Simulation summary

Task: estimate the r2SCAN+rVV10 result for LaZnGa in P63/mmc, No. 194.
Answer: formation energy -0.6 eV/atom